{"compound": "thiospinel Sc2MnS4", "system": "neutral point defect Mn_Sc, 28 atoms per supercell", "method": "HISS", "remark": "not the ground state", "computed maximum gap around the Fermi energy [eV]": 1.620, "computed E_gap (HOMO-LUMO) [eV]": 0.149, "total spin moment per cell [μ_B]": 24, "maximum site-projected spin moment [μ_B]": 4.541}